Calculated properties

* Sb3S2 (space group R-3m): DFT-PBEsol density of states within about 0.4 eV of the Fermi level 0.514 states/eV per atom